tetragonal (P42/nmc) ZrO2 with Sm on 12.5% of the cation sites and compensating vacancies on 3.12% of the O sites (stress-free, one quasi-random Zr28Sm4O62 cell) was studied in r2SCAN+rVV10, where its Bader charge of Sm (average) equals 2.22 e, its Bader charge of Zr (average) equals 2.69 e and its Bader charge of O (average) equals -1.36 e.